We ran HSE06 ΔSCF on r2SCAN geometries on an O atom (neighbours Zn at 1.95 Å (which has 3 O), Zn at 2.07 Å (4 O), In at 2.16 Å (5 O), In at 2.20 Å (5 O); 2.7 Å from the defect) at an O vacancy holding two H (charge 0; as two H on metals; the missing O was bonded to 1 In, 1 Ga and 2 Zn; nearest metals Ga at 1.8 Å, Zn at 2.0 Å, In at 2.2 Å, Zn at 2.3 Å and In at 3.6 Å) in InGaZnO₄ quenched into the amorphous state at 270 K ps⁻¹ (remark: not checked against measurements; a learned potential made the glass) and found that its O 1s core-level binding energy shift relative to the O average in the defect-free film is -0.19 eV.